First-principles data

Ni6GeO8 (311) surface [Fm-3m, #225] / r²SCAN+U (remark: may be polar) / γ_surf 1.84 J/m^2
perovskite calcium manganate (120) surface [Pnma, #62] / r²SCAN+U+rVV10 / γ_surf 1.76 J/m^2
LaInS3 [Pnma], (101) surface / r2SCAN meta-GGA / γ_surf 0.55 J/m^2
Nb3Cr3N (110) surface [Fd-3m, #227] / r²SCAN+rVV10 / γ_surf 2.92 J/m^2
Ca6MgAg2 (011) surface [Immm, #71] / r2SCAN meta-GGA / γ_surf 0.63 J/m^2
TiW7 (001) surface [P4/mmm, #123] / r2SCAN meta-GGA / γ_surf 4.02 J/m^2
V5Te8 (20-1) surface [C2/m, #12] / r2SCAN meta-GGA / γ_surf 0.45 J/m^2
Ti7WAl24 (212) surface [P4/mmm, #123] / r2SCAN meta-GGA / γ_surf 1.91 J/m^2
InSn4Bi (112) surface [C2/m, #12] / r2SCAN meta-GGA (remark: perhaps lowered by a distortion) / γ_surf 0.24 J/m^2
ScZr2Sb (101) surface [I-4, #82] / r²SCAN+rVV10 / γ_surf 1.58 J/m^2
calcium lanthanum sulfide (213) surface [I-42d, #122] / r²SCAN+rVV10 / γ_surf 0.92 J/m^2
Co4RuAl [C2/m], (101) surface / r2SCAN meta-GGA / γ_surf 2.32 J/m^2
In10Sn6S21 (001) surface [P1, #1] / r2SCAN meta-GGA / γ_surf 0.27 J/m^2
AgMg2GaS4 (101) surface [I-42m, #121] / r²SCAN+rVV10 / γ_surf 0.77 J/m^2
Y2Cu2Ag (061) surface [Cmmm, #65] / r2SCAN meta-GGA / γ_surf 1.17 J/m^2
Hf4CuGe4 [C2/m], (31-3) surface / r2SCAN meta-GGA / γ_surf 1.58 J/m^2
NbWO5 (10-2) surface [C2/c, #15] / r2SCAN meta-GGA / γ_surf 0.74 J/m^2
Ta2NbOs (111) surface [Fm-3m, #225] / r2SCAN meta-GGA / γ_surf 3.23 J/m^2
Cu19Sn16 (01-1) surface [P1, #1] / r2SCAN meta-GGA / γ_surf 0.82 J/m^2
Ta3W4 (110) surface [I4/mmm, #139] / r2SCAN meta-GGA / γ_surf 3.18 J/m^2
LaY2Ge4 (110) surface [Immm, #71] / r2SCAN meta-GGA / γ_surf 0.88 J/m^2
Hf3CS3 (110) surface [I4132, #214] / r2SCAN meta-GGA / γ_surf 0.87 J/m^2
alpha-strontium cyanamide (100) surface [Pnma, #62] / r²SCAN+rVV10 / γ_surf 0.54 J/m^2
Na2MgSiO4 (100) surface [Pc, #7] / r2SCAN meta-GGA (remark: may be polar) / γ_surf 1.09 J/m^2